{"formula": "ClCuIO₂Sr₂", "sg": "I4mm", "case": "neutral copper antisite on the strontium site (Cu_{Sr}) (site 2 of 2), 35 atoms per supercell, pure elements as reference", "xc": "MACE-MPA-0 (machine-learned potential)", "defect formation energy [eV]": 6.15}